Computed values

rev-vdW-DF2 run on Ru(cyclo[CCHCHCHCH]) adsorbed on Ru(0001) precovered with 3.9 O per nm², surface cell area 1.02 nm² finished: shortest Ru(adsorbate)–Ru(surface) bond length = 2.36 Å, shortest adsorbate-to-substrate C–Ru bond distance = 2.19 Å, d(Ru–C) in the adsorbate = 1.98 Å, longest carbon-carbon bond length in the adsorbate = 1.49 Å